Simulation summary

Formula & Space group & System & Functional & Remark & Result \\
\hline
InYAl2N4 (indium yttrium aluminum nitride) & P3m1 & (11-20) surface, 6.8 Å thick film & MACE-MPA-0 (machine-learned potential) & - & surface energy 0.9 J/m² \\
SSb4Se2Te3 & Cm & - & r²SCAN+D3(BJ) & - & formation energy -0.2 eV per atom \\
rhombohedral BiFeO3 & R3c & neutral O monovacancy, 30-atom host supercell & GGA-PBE & - & net spin moment of the cell 0.000 μB; largest spin moment on one atom 3.485 μB \\
BiSbSeTe2 & P2/m & free-standing 2D crystal, 1 ML & optB88-vdW & - & mean electron effective mass 0.10 electron masses \\
Mg3STe2 & C2/m & - & r²SCAN & - & mean distance from S to its 6 nearest neighbours 2.738 Å \\
InGa3Al2N6 (indium gallium aluminum nitride) & P3m1 & Hg replacing Al (site 1 of 2), 1-in-6 replacement & GGA-PBEsol & - & substitution energy 6.1 eV \\
Ba2OS & R-3m & - & GGA-PBEsol & - & volume 26 Å³ per atom \\
PbSnO2 & Imma & sheet, 2 layers & SCAN & - & ionization potential 4.5 eV \\
ScGaN2 (scandium gallium nitride) & P3m1 & (11-20) surface, 5.1 Å thick film & LDA & doubtful: it includes the strain energy of another functional's geometry & surface energy 1.8 J/m² \\
Pt3Zn3Sn2 intermetallic & Pmm2 & - & optB88-vdW & - & formation energy -0.2 eV per atom \\
Na2FeCdAs2 (sodium iron cadmium arsenide) & P-4m2 & - & GGA-PBE & - & density of states within about 0.4 eV of the Fermi level 0.625 states/eV per atom; spin polarisation near the Fermi level -66.11 %; largest spin moment on one atom 3.055 μB \\
CdHgS2 (cadmium mercury sulfide) & P-4m2 & - & GGA-PBEsol & - & elastic Debye temperature 187.0 K \\